Simulation summary

[DFT (r2SCAN)] Pd at the Σ3 (112)[1-10] symmetric tilt grain boundary in fcc Cu, one solute atom per 0.63 nm² (remark: this method missed its lab check): segregation energy at the most stable site, relative to a substitutional site in bulk Cu (negative = favorable segregation) = -0.14 eV